PBEsol run on TiBr2 (space group Fm-3m) (remark: without LO-TO splitting) finished: top zone-centre optical mode = 161 cm^-1
PET-OMat-S (machine-learned potential) run on TiRuAgAl (space group I-4m2) (remark: without LO-TO splitting) finished: top zone-centre optical mode = 305 cm^-1
MACE-MPA-0 (machine-learned potential) run on TaW2N3 (space group P-62m) (remark: without LO-TO splitting) finished: top zone-centre optical mode = 531 cm^-1
PBEsol run on α-magnesium antimonide, uniaxial strain ε = +1% along [11-20] (remark: without LO-TO splitting) finished: top zone-centre optical mode = 245 cm^-1
PBEsol run on IrRhPt2 (space group P3m1) (remark: without LO-TO splitting) finished: top zone-centre optical mode = 228 cm^-1
PBEsol run on vacancy-ordered double perovskite rubidium hexabromopalladate (remark: without LO-TO splitting) finished: top zone-centre optical mode = 260 cm^-1
PBEsol run on zinc blende beryllium sulphide (remark: without LO-TO splitting) finished: top zone-centre optical mode = 577 cm^-1
PBEsol run on Nb2WCN2 (space group P3m1) (remark: without LO-TO splitting) finished: top zone-centre optical mode = 711 cm^-1